crystal & symmetry & system & functional & result \\
\hline
orthorhombic Nb$_2$Mo$_3$Si$_{10}$ & Fmmm & - & r2SCAN+SOC & density of electronic states g(E) within roughly 0.4 eV on either side of the Fermi level 0.228 states/eV per atom \\
Sc2Ni3Zn & P63/mmc & - & PET-OMat-S (machine-learned potential) & enthalpy of formation -0.50 eV atom⁻¹ \\
hexagonal Mg$_4$ZnNi$_3$O$_8$ & P$\bar{6}$m2 & - & HISS & magnetization M 0.38 μB/atom \\
tetragonal ScIn & P4/mmm & point defect Zr$_{Sc}$, 1 out of 16 & r2SCAN & density of electronic states g(E) within roughly 0.4 eV on either side of the Fermi level 0.797 states/eV per atom \\